First-principles data

GGA-PBEsol gives Mn3Co3In2N2 (Pmmm) an average DOS within approximately ±0.2 eV of the Fermi level of 0.985 states/eV per atom, a DOS spin polarization near E_F of -21.31 % and a largest atomic spin magnetic moment of 1.422 μB.

r²SCAN predicts that Zr6TiGeO16 (C2) has a mean atomic volume of 11 A^3/atom.

PET-OMat-S+D3(BJ) (machine-learned potential) gives ordered In0.25Ga0.75Se (P3m1) a mean atomic volume of 26 A^3/atom.

LDA+U predicts that Li6CdO4 (P42/nmc) has a hole conductivity effective mass (directional harmonic mean) of 1.634 m_0.

GGA-PBEsol predicts that SiGe2N4 (I-42d) ((001) in-plane biaxial strain of -1.5%) has a lowest ω_opt(Γ) (< 0 if imaginary) of 165.5 1/cm, an average high-frequency dielectric constant of 5.313, a long-wavelength index of refraction (isotropic average) of 2.305 and a birefringence (n_e − n_o) of 0.021.

RPBE predicts that InGa2AlSe6 (R3) (remark: doubtful: it includes the strain energy of another functional's geometry) has a ΔE_f of -0.4 eV/atom.

HSE predicts that ordered NaCl0.2Br0.8 (I4/mmm) has a calculated E_g^dir of 5.399 eV.

rev-vdW-DF2 predicts that ZrSnS3Se (P3m1) has a mean atomic volume of 24 A^3/atom.

GGA-PBEsol gives MgCdZn2S4 (Amm2) a lowest ω_opt(Γ) (< 0 if imaginary) of 52.36 1/cm.

GGA-PBE gives CoNiCu2 (Pmm2) (+2% strain applied along the [100] axis) (remark: doubtful) an average lateral strain of -0.678 %.

r²SCAN+D3(BJ)-ATM predicts that ordered ZnS0.6Se0.4 (R3m) (2 GPa) has a mean atomic volume of 20 A^3/atom.

r²SCAN gives Hf3Ti3C4 (P3m1) (at 4 GPa) a mean atomic volume of 14 A^3/atom.